First-principles data

| formula | case | method | remark | result |
|---|---|---|---|---|
| bare α-quartz SiO2(0001), closed by siloxane bridges | C atom (bonded to H, O and 2 C) of intact adsorbed AlMe2(OiPr), 0.70 nm⁻² coverage | r2SCAN ΔSCF on r2SCAN+rVV10 geometries | not checked against measurements | C 1s core-level shift (CLS) referenced to the C atom with H, O and 2 C neighbors in gas-phase Al(CH3)2(OiPr) 0.35 eV; initial-state part of the C 1s shift (relative to C bonded to H, O and 2 C in gaseous AlMe2(OiPr)) 1.05 eV; C 1s final-state (relaxation) shift relative to C bonded to H, O and 2 C in gas-phase DMAI -0.70 eV |
| a-HfO2 (6.7 OH/nm²) | C atom (in C9H21O3Ti; bonded to H, O and 2 C; one of 3 alike) of the adsorbed product of the step O-H* + Ti(OiPr)4 → O-Ti(OiPr)3* + iPrOH, 0.84 nm⁻² coverage | PBEsol ΔSCF on r2SCAN+rVV10 geometries | not checked against measurements; one small patch, and a learned potential made the glass; the product may have lower forms | core-level C 1s binding-energy shift (relative to C bonded to H, O and 2 C in gaseous Ti(OiPr)4) -1.01 eV |